{"compound": "a-HfO2 (6.7 F/nm²)", "system": "O atom (bonded to C) of intact adsorbed CO2, coverage 0.84 per nm²", "method": "PBEsol ΔSCF on r2SCAN+rVV10 geometries", "remark": "its lab check passed, but had no case like this; one small patch, and a learned potential made the glass; the surface is metastable, as it has a lower form; a bond of the surface opens; less sure, as electrons probably drifted into a level that the hole pulls down", "binding energy E_b of the oxygen 1s level with respect to the vacuum level of the surface without adsorbates (calibrated to one measured line) [eV]": 541.15, "O 1s core-level shift with respect to the substrate line [eV]": 5.38}
{"compound": "hydroxylated hexagonal La2O3(0001) with a surface OH concentration of 10.0 × 10¹⁴ cm⁻²", "system": "O atom (in C7H12NOZr; bonded to H and Zr; accepting 2 H bonds from O) of the adsorbed product of the step O-Zr(C5H5)(NMe2)2* + H2O → O-Zr(C5H5)(NMe2)(OH)* + HNMe2 (earlier: ZrCp(NMe2)3 binds at O-H and loses NMe2 as HNMe2), coverage 0.83 per nm²", "method": "r2SCAN ΔSCF on r2SCAN+rVV10 geometries", "remark": "its lab check passed, but had no case like this; one of several forms of this termination; the surface is metastable, as it has a lower form; the product may have lower forms; a little less sure, as it converged slowly", "binding energy E_b of the oxygen 1s level with respect to the vacuum level of the surface without adsorbates (calibrated to one measured line) [eV]": 534.57}
{"compound": "(0001) face of AlN with three quarters of its outermost aluminum atoms bound to OH and the remainder to H2O", "system": "O atom (in C2H3O2; bonded to C; accepting 2 H bonds from O) of reacted acetic acid (split into C2H3O2 (on Al) and H (on O)), coverage 1.00 per nm²", "method": "r2SCAN ΔSCF on r2SCAN+rVV10 geometries", "remark": "its lab check passed, but had no case like this; the slab has an unscreened polarization field; the surface is metastable, as it has a lower form; the slab's own field lowers the top's lines by roughly 0.55 eV against the substrate's; other products may be lower", "binding energy E_b of the oxygen 1s level with respect to the vacuum level of the surface without adsorbates (calibrated to one measured line) [eV]": 537.01}
{"compound": "hydroxylated bixbyite In2O3(111), with 3.4 bridging OH per nm²", "system": "O atom (in C2H3O2; bonded to C, and to In of the surface; one of 2 alike) of the adsorbed product of the step OH* + AcOH → OAc* + H2O, coverage 0.56 per nm²", "method": "HSE06 ΔSCF on r2SCAN+rVV10 geometries", "remark": "the product may have lower forms", "binding energy E_b of the oxygen 1s level with respect to the vacuum level of the surface without adsorbates (calibrated to one measured line) [eV]": 536.10, "O 1s core-level shift with respect to the substrate line [eV]": 2.27}
{"compound": "bare 4H-SiC(11-20)", "system": "O atom (bonded to 3 Si of the surface) of adsorbed atomic O, coverage 0.93 per nm²", "method": "HSE06 ΔSCF on r2SCAN+rVV10 geometries", "remark": "a bond of the surface opens", "binding energy E_b of the oxygen 1s level with respect to the vacuum level of the surface without adsorbates (calibrated to one measured line) [eV]": 537.68}
{"compound": "bare bixbyite Y2O3(111)", "system": "surface O atom (bonded to H and 3 Y; 0.2 Å above the adsorbate-free surface's top heavy atom) beside reacted hexafluoroacetylacetone (enol) (split into C5HF6O2 (on Y) and H (on O)), coverage 0.52 per nm²", "method": "PBEsol ΔSCF on r2SCAN+rVV10 geometries", "remark": "its lab check passed, but had no case like this; other products may be lower", "binding energy E_b of the oxygen 1s level with respect to the vacuum level of the surface without adsorbates (calibrated to one measured line) [eV]": 536.57, "O 1s core-level shift with respect to the substrate line [eV]": 2.52}
{"compound": "anatase TiO2(101) fluorinated to 5.2 terminal and 5.2 bridging F per nm²", "system": "O atom (bonded to H and C, and to Ti of the surface; donating an H bond to F) of intact adsorbed EtOH, coverage 0.86 per nm²", "method": "r2SCAN ΔSCF on r2SCAN+rVV10 geometries", "remark": "its lab check passed, but had no case like this", "binding energy E_b of the oxygen 1s level with respect to the vacuum level of the surface without adsorbates (calibrated to one measured line) [eV]": 539.61, "O 1s core-level shift with respect to the substrate line [eV]": 2.27, "initial-state contribution to the substrate-referenced oxygen 1s binding-energy shift [eV]": 0.47, "final-state contribution to the O 1s core-level shift relative to the substrate peak [eV]": 1.80}
{"compound": "hydroxylated w-ZnO(0001) with a bridging OH coverage of 5.6 nm⁻²", "system": "O atom (in C4H13N2OSn; bonded to H and Sn, and to Zn of the surface; donating an H bond to O) of the adsorbed product of the step O-Sn(NMe2)3* + H2O → O-Sn(NMe2)2(OH)* + HNMe2 (earlier: Sn(NMe2)4 binds at O-H and loses NMe2 as HNMe2), coverage 0.92 per nm²", "method": "HSE06 ΔSCF on r2SCAN+rVV10 geometries", "remark": "its lab check passed, but had no case like this; the slab has an unscreened polarization field; the slab's own field lowers the top's lines by roughly 0.2 eV against the substrate's; the product may have lower forms", "binding energy E_b of the oxygen 1s level with respect to the vacuum level of the surface without adsorbates (calibrated to one measured line) [eV]": 534.12, "O 1s core-level shift with respect to the substrate line [eV]": 1.01}
{"compound": "hydroxylated α-Al2O3(0001) slab carrying 15.3 bridging OH groups per square nanometer of surface", "system": "surface O atom (bonded to 2 Al, and to W of the adsorbate; accepting an H bond from O; level with the adsorbate-free surface's top heavy atom; one of 2 alike) beside the adsorbed product of the step O-H* + O-WF5* → (O)2WF4* + HF (earlier: WF6 binds at O-H and loses F as HF), coverage 0.73 per nm²", "method": "r2SCAN ΔSCF on r2SCAN+rVV10 geometries", "remark": "its lab check passed, but had no case like this; the product may have lower forms", "binding energy E_b of the oxygen 1s level with respect to the vacuum level of the surface without adsorbates (calibrated to one measured line) [eV]": 534.73, "O 1s core-level shift with respect to the substrate line [eV]": 0.49, "initial-state contribution to the substrate-referenced oxygen 1s binding-energy shift [eV]": 0.80, "final-state contribution to the O 1s core-level shift relative to the substrate peak [eV]": -0.31}
{"compound": "amorphous Si3N4 surface with 4.3 NH2 and 4.3 NH groups per nm²", "system": "O atom (in a molecule with no bond to the surface; bonded to H and C; donating an H bond to N) of intact adsorbed iPrOH, coverage 0.86 per nm²", "method": "PBEsol ΔSCF on r2SCAN+rVV10 geometries", "remark": "its lab check passed, but had no case like this; one small patch, and a learned potential made the glass; the surface is metastable, as it has a lower form", "binding energy E_b of the oxygen 1s level with respect to the vacuum level of the surface without adsorbates (calibrated to one measured line) [eV]": 536.21}
{"compound": "bare Ge(100), with buckled dimers (p(2×2))", "system": "O atom (bonded to C) of intact adsorbed CO, coverage 0.78 per nm²", "method": "r2SCAN ΔSCF on r2SCAN+rVV10 geometries", "remark": "less sure, as electrons probably drifted into a level that the hole pulls down", "binding energy E_b of the oxygen 1s level with respect to the vacuum level of the surface without adsorbates (calibrated to one measured line) [eV]": 538.31}
{"compound": "clean, symmetrically dimerized (2×1) diamond(100) surface", "system": "O atom (bonded to C, and to C of the surface) of intact adsorbed acetic acid, coverage 0.99 per nm²", "method": "HSE06 ΔSCF on r2SCAN+rVV10 geometries", "remark": "a lower magnetic state wasn't used; at best metastable, as a reacted form is lower", "binding energy E_b of the oxygen 1s level with respect to the vacuum level of the surface without adsorbates (calibrated to one measured line) [eV]": 537.22}
{"compound": "sandwich of non-crystalline SiO2 between TiN(001) slabs (oxygen content raised by 1.7 atoms per nm²)", "system": "O atom (bonded to 2 Si at 1.61 to 1.66 Å with an angle of 138°; 2.4 Å from the defect's centre; 3.7 Å into the amorphous SiO2 from the electrode's outer plane) at an O vacancy (1.9 Å into the amorphous SiO2 from the electrode's outer plane) in a stack", "method": "LAK ΔSCF on r2SCAN geometries", "remark": "atoms' shifts narrowly missed their lab check; one small model of the interface; the oxide's binding energies are probably too high", "O 1s core-electron binding energy (CEBE) from the Fermi level, with one-line calibration to experiment [eV]": 531.87}
{"compound": "pristine copper (111) substrate", "system": "O atom (bonded to 3 Cu of the surface) of the adsorbed product of the step MoO2Cl2 → MoOCl2* + O*, coverage 1.14 per nm²", "method": "RPBE ΔSCF on r2SCAN+rVV10 geometries", "remark": "its lab check passed, but had no case like this; not fully relaxed in its magnetic state; the product may have lower forms", "E_B(O 1s) (E_F = 0, calibrated to one experimental line) [eV]": 528.84}
{"compound": "hydroxyl-terminated beta-Ga2O3 (010) surface carrying 5.8 OH/nm² at terminal sites and 5.8 OH/nm² at bridging sites", "system": "surface O atom (bonded to H and Ga, and to Ga of the adsorbate; 0.3 Å below the adsorbate-free surface's top heavy atom) beside the adsorbed product of the step O-GaEt2* + O3 → O-GaEt(CH2CH2-OOOH)* (earlier: GaEt3 binds at O-H and loses Et as C2H6), coverage 0.73 per nm²", "method": "HSE06 ΔSCF on r2SCAN+rVV10 geometries", "remark": "its lab check passed, but had no case like this; the product may have lower forms", "binding energy E_b of the oxygen 1s level with respect to the vacuum level of the surface without adsorbates (calibrated to one measured line) [eV]": 537.45, "O 1s core-level shift with respect to the substrate line [eV]": 1.70}
{"compound": "SiO2(101) (α-cristobalite, 4.9 F nm⁻²)", "system": "surface O atom (bonded to 2 Si, and to Zr of the adsorbate; 1.3 Å below the adsorbate-free surface's top heavy atom) beside reacted Zr(NMe2)4 (split into C6H18FN3Zr (with F from the slab, on O and Si) and C2H6N (on Si)), coverage 0.61 per nm²", "method": "HSE06 ΔSCF on r2SCAN+rVV10 geometries", "remark": "its lab check passed, but had no case like this; other products may be lower", "binding energy E_b of the oxygen 1s level with respect to the vacuum level of the surface without adsorbates (calibrated to one measured line) [eV]": 538.77, "O 1s core-level shift with respect to the substrate line [eV]": -0.20}
{"compound": "pristine aluminum (111) substrate", "system": "O atom (in C5H7CuO2; bonded to C and Cu) of the adsorbed product of the step Cu(acac)2 → Cu(acac)* + acac*, coverage 0.91 per nm²", "method": "RPBE ΔSCF on r2SCAN+rVV10 geometries", "remark": "its lab check passed, but had no case like this; the product may have lower forms", "E_B(O 1s) (E_F = 0, calibrated to one experimental line) [eV]": 531.46}
{"compound": "a-Ta2O5 with OH coverage of 4.7 nm⁻²", "system": "surface O atom (bonded to 2 H and Ta; donating an H bond to Cl; 2.0 Å below the adsorbate-free surface's top heavy atom) beside reacted HCl (split into Cl (on Ta) and H (on O)), coverage 0.79 per nm²", "method": "HSE06 ΔSCF on r2SCAN+rVV10 geometries", "remark": "its lab check passed, but had no case like this; one small patch, and a learned potential made the glass; the surface is metastable, as it has a lower form; other products may be lower", "binding energy E_b of the oxygen 1s level with respect to the vacuum level of the surface without adsorbates (calibrated to one measured line) [eV]": 538.84, "O 1s core-level shift with respect to the substrate line [eV]": 3.52}
{"compound": "hydroxylated monoclinic ZrO2(-111), with 4.5 bridging OH per nm²", "system": "surface O atom (bonded to Zr, and to Hf of the adsorbate; 0.6 Å above the adsorbate-free surface's top heavy atom) beside the adsorbed product of the step O-H* + O-Hf(NEtMe)3* → (O)2Hf(NEtMe)2* + HNEtMe (earlier: Hf(NEtMe)4 binds at O-H and loses NEtMe as HNEtMe), coverage 0.75 per nm²", "method": "HSE06 ΔSCF on r2SCAN+rVV10 geometries", "remark": "its lab check passed, but had no case like this; the product may have lower forms", "binding energy E_b of the oxygen 1s level with respect to the vacuum level of the surface without adsorbates (calibrated to one measured line) [eV]": 533.51, "O 1s core-level shift with respect to the substrate line [eV]": -1.12}
{"compound": "bare Cu2O(111)", "system": "O atom (bonded to H and C; donating 2 H bonds to O) of intact adsorbed acetylacetone (enol), coverage 0.81 per nm²", "method": "r2SCAN ΔSCF on r2SCAN+rVV10 geometries", "remark": "its lab check passed, but had no case like this; another termination may be more stable; the surface is metastable, as it has a lower form; includes a rearrangement of the slab; less sure, as electrons probably drifted into a level that the hole pulls down", "binding energy E_b of the oxygen 1s level with respect to the vacuum level of the surface without adsorbates (calibrated to one measured line) [eV]": 538.70, "O 1s core-level shift with respect to the substrate line [eV]": 2.97, "final-state contribution to the O 1s core-level shift relative to the substrate peak [eV]": 1.94}
{"compound": "bare Pd(111)", "system": "O atom (bonded to C; O-C 1.17 Å; one of 2 alike) of intact adsorbed Mo(CO)6, coverage 0.95 per nm²", "method": "r2SCAN ΔSCF on r2SCAN+rVV10 geometries", "remark": "its lab check passed, but had no case like this; at best metastable, as a reacted form is lower", "E_B(O 1s) (E_F = 0, calibrated to one experimental line) [eV]": 531.32}
{"compound": "pristine rhodium (111) substrate", "system": "O atom (in CO; bonded to C; O-C 1.15 Å) of reacted Cr(CO)6 (split into C4CrO4 (on Rh) and 2 × CO (on Rh)), coverage 1.01 per nm²", "method": "RPBE ΔSCF on r2SCAN+rVV10 geometries", "remark": "its lab check passed, but had no case like this; other products may be lower", "E_B(O 1s) (E_F = 0, calibrated to one experimental line) [eV]": 531.97}
{"compound": "bare, unpassivated (110) In0.5Ga0.5As", "system": "O atom (in OH; bonded to H, and to Ga of the surface; accepting an H bond from O) of reacted H2O2 (split into OH (on As) and OH (on Ga)), coverage 0.69 per nm²", "method": "PBEsol ΔSCF on r2SCAN+rVV10 geometries", "remark": "its lab check passed, but had no case like this; the alloy is an ordered stand-in; other products may be lower", "binding energy E_b of the oxygen 1s level with respect to the vacuum level of the surface without adsorbates (calibrated to one measured line) [eV]": 535.72}
{"compound": "Ir(111) surface with a 1/4 ML (2×2) oxygen overlayer in fcc hollow sites", "system": "surface O atom (bonded to Ir, and to Ti of the adsorbate; 0.7 Å above the adsorbate-free surface's top heavy atom) beside intact adsorbed TiF4, coverage 0.98 per nm²", "method": "r2SCAN ΔSCF on r2SCAN+rVV10 geometries", "remark": "its lab check passed, but had no case like this; partly dissociated, with a bond stretched by over 18%; a bond of the surface opens", "E_B(O 1s) (E_F = 0, calibrated to one experimental line) [eV]": 529.12}
{"compound": "metal-insulator-metal stack (amorphous SiO2, Ru(0001) electrodes, O excess of 1.1 atoms/nm²)", "system": "O atom (bonded to 1 Si at 1.60 Å and 1 Ti at 1.85 Å with an angle of 140°; bonded to the added Ti; 3.4 Å into the amorphous SiO2 from the electrode's outer plane) at Ti on Si's site (2.6 Å into the amorphous SiO2 from the electrode's outer plane) in a stack", "method": "PBEsol ΔSCF on r2SCAN geometries", "remark": "atoms' shifts narrowly missed their lab check; one small model of the interface; the oxide's binding energies are probably too high", "O 1s core-electron binding energy (CEBE) from the Fermi level, with one-line calibration to experiment [eV]": 530.84}
{"compound": "fully oxygen-covered TiN(111), with the O adatoms extending the N sublattice and a third of them carrying H", "system": "surface O atom (bonded to 3 Ti; accepting an H bond from N; 0.1 Å below the adsorbate-free surface's top heavy atom; one of 3 alike) beside reacted Hf(NMe2)4 (turned into C8H27HfN4 (with H3 from the slab, on O)), coverage 0.62 per nm²", "method": "r2SCAN ΔSCF on r2SCAN+rVV10 geometries", "remark": "its lab check passed, but had no case like this; an idealized termination; other products may be lower; the hole is probably overscreened in this small cell", "E_B(O 1s) (E_F = 0, calibrated to one experimental line) [eV]": 530.55}
{"compound": "hydroxylated (111) surface of MgO with a bridging OH coverage of 13.1 nm⁻²", "system": "surface O atom (bonded to 3 Mg, and to Mg of the adsorbate; level with the adsorbate-free surface's top heavy atom) beside the adsorbed product of the step O-Mg(C5H5)* + O3 → O-Mg(C5H5O3)* (earlier: MgCp2 binds at O-H and loses Cp as CpH), coverage 1.09 per nm²", "method": "HSE06 ΔSCF on r2SCAN+rVV10 geometries", "remark": "its lab check passed, but had no case like this; the product may have lower forms", "binding energy E_b of the oxygen 1s level with respect to the vacuum level of the surface without adsorbates (calibrated to one measured line) [eV]": 531.27, "O 1s core-level shift with respect to the substrate line [eV]": -0.82}
{"compound": "metal-insulator-metal structure with Pt(111) electrodes and an amorphous Al2O3 dielectric", "system": "O atom (bonded to 3 Al at 1.83 to 1.91 Å; 4.1 Å into the amorphous Al2O3 from the electrode's outer plane) in a stack", "method": "r2SCAN ΔSCF", "remark": "atoms' shifts narrowly missed their lab check; one small model of the interface; the oxide's binding energies are probably too high", "O 1s core-electron binding energy (CEBE) from the Fermi level, with one-line calibration to experiment [eV]": 529.90}
{"compound": "bare Ru(0001)", "system": "O atom (bonded to C, and to Ru of the surface) of intact adsorbed Ru(acac)3, coverage 0.63 per nm²", "method": "PBEsol ΔSCF on r2SCAN+rVV10 geometries", "remark": "its lab check passed, but had no case like this; partly dissociated, with a bond stretched by over 18%", "E_B(O 1s) (E_F = 0, calibrated to one experimental line) [eV]": 530.75}
{"compound": "Mo(110)/monoclinic HfO2(010)/Mo(110) with an excess of 5.6 O atoms nm⁻²", "system": "O atom (bonded to 1 Hf at 1.97 Å and 2 Mo at 2.00 to 2.08 Å; 4.1 Å from the defect's centre; 1.2 Å outside the electrode's outer plane) at Al on Hf's site (3.3 Å into the monoclinic HfO2(010) from the electrode's outer plane) in a stack", "method": "PBEsol ΔSCF on r2SCAN geometries", "remark": "atoms' shifts narrowly missed their lab check; one small model of the interface; atoms move off their sites; the oxide's binding energies are probably too high", "O 1s core-electron binding energy (CEBE) from the Fermi level, with one-line calibration to experiment [eV]": 531.05}
{"compound": "(2×1)-reconstructed Si(100) surface with each dimer atom capped by one H", "system": "O atom (in C6H14O3V; bonded to C and V; one of 2 alike) of the adsorbed product of the step Si-H* + VO(OiPr)3 → Si-VO(OiPr)2* + iPrOH, coverage 0.85 per nm²", "method": "HSE06 ΔSCF on r2SCAN+rVV10 geometries", "remark": "its lab check passed, but had no case like this; the product may have lower forms; less sure, as electrons probably drifted into a level that the hole pulls down", "binding energy E_b of the oxygen 1s level with respect to the vacuum level of the surface without adsorbates (calibrated to one measured line) [eV]": 536.14}
{"compound": "pristine tungsten (110) substrate", "system": "O atom (in C11H10Co2O5; bonded to C, and to 2 W of the surface) of the adsorbed product of the step CCTBA → CO* + C11H10Co2O5* (CCTBA dissociates at its Co-C bond), coverage 0.88 per nm²", "method": "PBEsol ΔSCF on r2SCAN+rVV10 geometries", "remark": "its lab check passed, but had no case like this; the product may have lower forms", "E_B(O 1s) (E_F = 0, calibrated to one experimental line) [eV]": 531.63}